DFT results

Formula; Symmetry; Method; Result
NiV2O6; C2/c; r²SCAN+U; "average phonon frequency of the Ni atoms 200 1/cm; average phonon frequency of the V atoms 405 1/cm; average phonon frequency of the O atoms 435 1/cm"
TlSbO2; C2/c; r²SCAN+rVV10; "average phonon frequency of the Tl atoms 61 1/cm; average phonon frequency of the Sb atoms 162 1/cm; average phonon frequency of the O atoms 386 1/cm"
As2Se3; P-1; r²SCAN+rVV10; "average phonon frequency of the As atoms 165 1/cm; average phonon frequency of the Se atoms 132 1/cm"
Ga2AlN3; Imm2; r2SCAN meta-GGA; "average phonon frequency of the Ga atoms 243 1/cm; average phonon frequency of the Al atoms 437 1/cm; average phonon frequency of the N atoms 608 1/cm"
TiCoP; Pnma; r2SCAN meta-GGA; "average phonon frequency 287 1/cm; Debye temperature from the mean phonon frequency 550 K; largest gap in the phonon spectrum 68 1/cm; E_ZPE 53.3 meV atom⁻¹; gravimetric heat capacity at constant volume (298 K) 0.459 kJ/(kg K)"
KAuO2; Pmmm; r2SCAN meta-GGA; "average phonon frequency of the K atoms 138 1/cm; average phonon frequency of the Au atoms 148 1/cm; average phonon frequency of the O atoms 431 1/cm"
half-Heusler ThPtSn; -; r2SCAN meta-GGA; "average phonon frequency of the Th atoms 108 1/cm; average phonon frequency of the Pt atoms 84 1/cm; average phonon frequency of the Sn atoms 122 1/cm"
InGeAsS; P3m1; r²SCAN+rVV10; "average phonon frequency of the In atoms 120 1/cm; average phonon frequency of the Ge atoms 183 1/cm; average phonon frequency of the As atoms 165 1/cm; average phonon frequency of the S atoms 246 1/cm"
MnAl2Se3S; P1; r2SCAN meta-GGA; "average phonon frequency of the Mn atoms 160 1/cm; average phonon frequency of the Al atoms 316 1/cm; average phonon frequency of the Se atoms 146 1/cm; average phonon frequency of the S atoms 249 1/cm"
MgCd4Se5; I-4; r²SCAN+rVV10; "average phonon frequency of the Mg atoms 250 1/cm; average phonon frequency of the Cd atoms 99 1/cm; average phonon frequency of the Se atoms 146 1/cm"
SrAgNiF6; P2_1/c; r²SCAN+U; "average phonon frequency of the Ag atoms 134 1/cm; average phonon frequency of the Sr atoms 136 1/cm; average phonon frequency of the Ni atoms 237 1/cm; average phonon frequency of the F atoms 265 1/cm"
Mg14CdZnO16; Pmmm; r2SCAN meta-GGA; "average phonon frequency of the Mg atoms 335 1/cm; average phonon frequency of the Cd atoms 174 1/cm; average phonon frequency of the Zn atoms 192 1/cm; average phonon frequency of the O atoms 431 1/cm"
Cu2HgSnSe2S2; C2; r2SCAN meta-GGA; "average phonon frequency of the Cu atoms 111 1/cm; average phonon frequency of the Hg atoms 58 1/cm; average phonon frequency of the Sn atoms 137 1/cm; average phonon frequency of the Se atoms 150 1/cm; average phonon frequency of the S atoms 252 1/cm"
Mg3Ga2Se6; R3; r²SCAN+rVV10; "average phonon frequency of the Mg atoms 256 1/cm; average phonon frequency of the Ga atoms 172 1/cm; average phonon frequency of the Se atoms 141 1/cm"
GaAlO2; R-3m; r2SCAN meta-GGA; "average phonon frequency of the Ga atoms 146 1/cm; average phonon frequency of the Al atoms 446 1/cm; average phonon frequency of the O atoms 519 1/cm"
LaO(O2); Cmcm; r2SCAN meta-GGA; "average phonon frequency of the La atoms 135 1/cm; average phonon frequency of the O atoms 378 1/cm"